Calculated properties

| compound | system | functional | remark | potential energy referenced to the undisturbed surface and a distant projectile [eV] |
|---|---|---|---|---|
| clean amorphous Al₂O₃ surface | one impact of a neutral 25 eV Ar atom, impacting along the normal, in-plane distances 0.83 Å from O (1.5 Å below the top) and 1.21 Å from Al (1.9 Å below the top), at 0 K, when the force on the projectile peaks | r2SCAN+rVV10 on r2SCAN geometries | not checked against measurements; one trajectory, not a mean; a learned potential made the glass | 8.48 |
| clean (100) surface of tungsten | one impact of a neutral 25 eV He atom, 0° incidence along the surface normal, b = 1.86 Å and b = 1.91 Å for two top-layer W atoms, Ts = 0 K, when the projectile feels the largest force | RPBE on r2SCAN geometries | not checked against measurements; one trajectory, not a mean | 22.89 |
| amorphous SiO2 with 1.4 free OH per nm² | one impact of a neutral 25 eV Ne atom, incident along the normal, aimed at a point 0.1 Å from the highest Si atom, on a line that passes 1.28 Å from O at the top and 1.96 Å from H 0.1 Å above the top, slab at 0 K, at the moment of the greatest force on the projectile | RPBE on r2SCAN geometries | not checked against measurements; one trajectory, not a mean; a learned potential made the glass | 13.94 |
| NH₂/NH-terminated amorphous Si₃N₄ after structural rearrangement | one impact of a neutral 25 eV Ne atom, incident along the normal, aimed at a point 0.1 Å from the highest Si atom, on a line that passes 0.60 Å from H 0.7 Å above the top and 0.66 Å from N at the top, slab at 0 K, at the moment of the greatest force on the projectile | r2SCAN+rVV10 on r2SCAN geometries | not checked against measurements; one trajectory, not a mean; a learned potential made the glass | 8.64 |
| hydroxylated monoclinic HfO2(-111), with 2.3 terminal OH and 2.3 bridging OH per nm², after 3.1 exchanges per nm² of OH for Cl | one impact of a neutral 50 eV Ar atom, incident along the normal, aimed at a point 0.1 Å from the highest Hf atom, on a line that passes 1.87 Å from O at the top and 0.10 Å from Hf 1.0 Å below the top, slab at 0 K, at the moment of the greatest force on the projectile | r2SCAN+rVV10 on r2SCAN geometries | not checked against measurements; the pseudopotentials make the closest collision's repulsion too high; one trajectory, not a mean | 40.36 |
| bare Si(100), with buckled dimers (p(2×2)) | one impact of a neutral 25 eV Ar atom, incident at 75° from the normal, on a line that passes 0.90 Å from Si at the top and 1.96 Å from Si 0.7 Å below the top, slab at 0 K, at the moment of the greatest force on the projectile | PBEsol on r2SCAN geometries | not checked against measurements; one trajectory, not a mean | 3.98 |